DFT results

| Compound | Case | Functional | Remark | Result |
|---|---|---|---|---|
| monoclinic hafnia | Rh substituting for Hf, net spin 0 μB at charge -1 and 1 μB at charge -2 | HSE06 | the carrier changes its orbital on the way; from an extrapolated curve; such barriers missed their lab check, and real ones can be far lower | classical electron capture barrier at charge -1 from the configuration coordinate diagram 0.01 eV |
| β-silicon nitride | vacancy-vacancy pair ($\mathrm{V_{N}}$–$\mathrm{V_{Si}}$), on the N site with 3 Si neighbours at a mean 1.73 Å, net spin 1 μB at charge -2 and 0 μB at charge -3 | HISS | one charge is never the lowest (negative U); from an extrapolated curve; such barriers missed their lab check, and real ones can be far lower | classical thermal barrier for hole capture from the 1D configuration-coordinate model, starting charge state -3 1.31 eV |
| hexagonal gallium(III) nitride | Sn-vacancy pair ($\mathrm{Sn_{Ga}}$–$\mathrm{V_{Ga}}$), net spin 1 μB at charge -1 and 0 μB at charge -2 | HISS | from an extrapolated curve; such barriers missed their lab check, and real ones can be far lower | classical thermal barrier for hole capture from the 1D configuration-coordinate model, starting charge state -2 1.12 eV |